Simulation summary

compound; symmetry; theory; result
Mg2InPaO6; No. 146; r²SCAN; "energy above hull (E_hull) 58 meV/atom; energy of cohesion 5.87 eV atom⁻¹; density 6.68 g cm⁻³; formation energy per atom including spin-orbit coupling -2.958 eV atom⁻¹"
Y2NiF8; No. 12; r²SCAN+U; "energy above hull (E_hull) 49 meV/atom; density 4.51 g cm⁻³"
Rb2KScI6; No. 225; r²SCAN+rVV10; "energy above hull (E_hull) 69 meV/atom; energy of cohesion 3.10 eV atom⁻¹; density 3.70 g cm⁻³; formation energy per atom including spin-orbit coupling -1.528 eV atom⁻¹"
Na2YCl5; No. 63; r²SCAN+rVV10; "energy above hull (E_hull) 54 meV/atom; energy of cohesion 4.02 eV atom⁻¹; density 2.22 g cm⁻³"